With r2SCAN+rVV10, we obtain for Nd-doped polar orthorhombic Hf0.5Zr0.5O2 (Pca2₁) with Nd on 18.8% of cation sites and charge-compensating vacancies on 4.69% of O sites (no applied stress, one SQS realization with cell contents Hf13Zr13Nd6O61) (remark: the polar phase is strongly distorted) a mass density of 7.923 g/cm³ and an effective polar optical phonon frequency of 268 cm⁻¹. With CCSD(T)//PBE0-D3(BJ), we obtain for the gas-phase reaction Sc(tBu)3 → ScH(tBu)2 + Me2C=CH2 (remark: not checked against measurements; the saddle lies below the separated products) a single-step enthalpy barrier at 298 K of 68.7 kJ/mol. Calculations on the aqueous cleavage of the B-O bond of B(OH)2-OPO(OH)2 (a cluster model of borophosphosilicate glass) by water (helped by H3PO4) (3 additional explicit H₂O, etchant at 1 mol L⁻¹, associative reaction path) with ωB97M-V/SMD//B3LYP-D4 (remark: this method missed its lab check) yield an electronic energy of the product complex relative to the isolated reactants of -85.4 kJ/mol. With HISS, we obtain for V_O near the interfaces of a ZrO2/SiO2 bilayer on Si(001) (2.2 Å into the amorphous SiO2 from interface 1, the upper (001) face of Si against SiO2, at a site bonded to 2 Si, Fermi level at the VBM of Si, against O2 molecules) (remark: one site in one model; not converged with the cell's size; not checked against measurements) a ΔE_f, charge state +2 of 7.42 eV and a ΔE_f, charge state +1 of 6.80 eV. With DFT (r2SCAN), we obtain for Ag (space group Fm-3m, no. 225) (sheared along [1-10] on (110), cell otherwise free to relax) a deformation energy (17.5% strain in shear) of 18.6 meV per atom and a deformation energy (21% strain in shear) of 23.6 meV per atom. With harmonic transition-state theory on r2SCAN+rVV10//rev-vdW-DF2, we obtain for the reaction SiH* → H* + Si* on Mo(110) (remark: the same calculation in rev-vdW-DF2 missed its lab check on barriers) a 200 °C forward rate constant, log10(k/s⁻¹) of 9.3, a 300 °C forward rate constant, log10(k/s⁻¹) of 9.9, a 400 °C forward rate constant, log10(k/s⁻¹) of 10.4 and a log10 of the site-normalized backward rate constant in s⁻¹ at unit coverages, 300 °C of 6.7. With LAK on r2SCAN geometries, we obtain for an In atom (with a share of the trapped electrons; neighbours O at 2.18, 2.19, 2.33, 2.35 and 2.49 Å; nearest metal In at 2.94 Å; 5.32 Å from the defect) at interstitial H (charge -1; as a hydroxyl; nearest metals Zn at 2.3 Å, Ga at 2.4 Å, Zn at 2.6 Å, Ga at 2.7 Å and Zn at 2.7 Å) in am-InGaZnO4 (remark: such values missed their lab check, which had only other elements; a learned potential made the glass; the structure isn't a minimum in HSE06; it may ionize in a larger cell; metals trap two of the electrons, and in HSE06 such forms are almost never as stable as charge +1; includes a lasting rearrangement of the glass) a quadrupole coupling constant C_Q of ¹¹⁵In of 195 MHz and an EFG asymmetry parameter η of 0.84. Calculations on an intermediate complex in the ligand exchange ZrF4 + AlH3 → ZrHF3 + AlH2F in the gas phase (singlet spin state, old bonds retained alongside the new) with ωB97M-V//ωB97X-D3(BJ) (remark: not checked against measurements) yield a H(298 K) − ΣH(free reactants, 298 K) of -108.3 kJ/mol. Calculations on C on Si's site next to interstitial H in diamond cubic Si (space group Fd-3m) (charge 0, C3v symmetry, local vibrational mode: the 2nd highest of 4, a bend or wag of H across its bond to C, 2-fold degenerate) with DFT (r2SCAN) yield a harmonic isotope shift ν(¹³C) − ν(¹²C) for substitution of the defect C atom of -3.3 cm⁻¹. With HSE06 on r2SCAN+rVV10 geometries, we obtain for polar o-Hf0.5Zr0.5O2 with 6.25% of the cations replaced by Ti ((111) film under +1% biaxial strain, one quasirandom Hf15Zr15Ti2O64 supercell, lowest of the unconstrained polarization-reversal paths found, 32 f.u. reversed) a calculated energy gap (at the transition state) of 4.96 eV. Calculations on Lu3Ir (space group Pnma) (r2SCAN structure, axes c < a < b) with LAK yield a specific Sharvin conductance, (111) plane of 0.270 ×10¹⁵ S/m². Calculations on cyclo[C(CH(CH3)2)CHCHC(CH3)(O)CHCH](ads) → cyclo[C(CH(CH3)2)CHCC(CH3)(O)CHCH](ads) + H(ads) on Ru(10-15) with harmonic transition-state theory on r2SCAN+rVV10//rev-vdW-DF2 (remark: the same calculation in rev-vdW-DF2 missed its lab check on barriers) yield a 200 °C forward rate constant, log10(k/s⁻¹) of 7.8, a 300 °C forward rate constant, log10(k/s⁻¹) of 8.6, a 400 °C forward rate constant, log10(k/s⁻¹) of 9.2 and a log10 of the site-normalized backward rate constant in s⁻¹ at unit coverages, 300 °C of 5.7. With optB88-vdW//rev-vdW-DF2, we obtain for the reaction AlClI* → AlCl* + I* on Al-terminated Al3Ti(110) (remark: the same calculation in rev-vdW-DF2 missed its lab check; the top lies below the separated reactants or products) an E_a from the adsorbed reactant of 0.20 eV. Calculations on a substrate-free ultrathin HfO2 film (polar orthorhombic Pmn21 parent phase, (011) orientation, 5 cation layers) (indices referred to a 3.4 × 5.1 × 3.8 Å cell, clean surfaces, faces labeled by the as-cut polarization) with r2SCAN+rVV10 (remark: not checked against measurements; the film left that phase as it relaxed, and what it became depends on the search) yield an avg. cation Bader charge, cation layer no. 1 from positive polar face of 2.63 e, an avg. cation Bader charge, cation layer no. 2 from positive polar face of 2.66 e, an avg. cation Bader charge, cation layer no. 3 from positive polar face of 2.66 e, an avg. cation Bader charge, cation layer no. 4 from positive polar face of 2.66 e and an avg. cation Bader charge, cation layer no. 5 from positive polar face of 2.63 e. With HSE06-D3//r2SCAN+rVV10, we obtain for NH3 on the hydroxylated (0001) face of alpha-phase Al2O3 bearing 15.3 bridging OH nm⁻² (0.73 intact molecules per nm²) (remark: not checked against measurements) an energy of adsorption, negative when adsorption is favorable of -0.56 eV. With PBEsol + transition-state theory with r2SCAN vibrations, we obtain for the tantalum vacancy on the Si/Ta-terminated (101) face of Ta2Si in the CuAl2 structure (ideal bulk truncation, energetically most favorable termination) (remark: the same calculation in r2SCAN missed its lab check on pure metals' adatoms; a lower path may exist; this ideal face wouldn't be stable in equilibrium) a decimal logarithm of the defect diffusivity in cm²/s for surface migration across [-1-11] at 300 °C of -31.1, a log10 of the surface mass-transport diffusivity δD (cm³/s) at 100 °C across [-1-11], stoichiometric crystal of -58.9, a log10 of the surface mass-transport diffusivity δD (cm³/s) at 300 °C across [-1-11], stoichiometric crystal of -42.0 and a log10 of the surface mass-transport diffusivity δD (cm³/s) at 400 °C across [-1-11], stoichiometric crystal of -37.3.